4H-carborundum, substitutional Pt on the Si site, 4H structure, charge state +2, at the silicon site coordinated by 4 carbon atoms at 1.89 to 1.90 Å by r²SCAN (remark: such values missed their lab check; the frozen core may make Si's shifts 10 to 20% too large) => initial-state Si 2p binding-energy shift from the perfect crystal (mean over 9 atoms 3.1 Å from the defect's centre) 0.81 eV, initial-state Si 2p binding-energy shift from the perfect crystal (mean over 2 atoms 3.2 Å from the defect's centre) 0.81 eV
diamond cubic elemental silicon, substitutional S atom adjacent to interstitial Ni, q = +2 by r²SCAN (remark: such values missed their lab check; one k-point can split like atoms by about 0.3 eV; the frozen core may make Si's shifts 10 to 20% too large) => initial-state Si 2p binding-energy shift from the perfect crystal (one atom 3.5 Å from the defect's centre) 0.65 eV, initial-state Si 2p binding-energy shift from the perfect crystal (one atom 3.6 Å from the defect's centre, the lower in value of 2 sorts there) 0.61 eV, initial-state Si 2p binding-energy shift from the perfect crystal (one atom 3.6 Å from the defect's centre, the higher in value of 2 sorts there) 0.76 eV, initial-state Si 2p binding-energy shift from the perfect crystal (one atom 3.7 Å from the defect's centre) 0.58 eV, initial-state Si 2p binding-energy shift from the perfect crystal (mean over 2 atoms 4.0 Å from the defect's centre) 0.53 eV, initial-state Si 2p binding-energy shift from the perfect crystal (one atom 4.3 Å from the defect's centre) 0.52 eV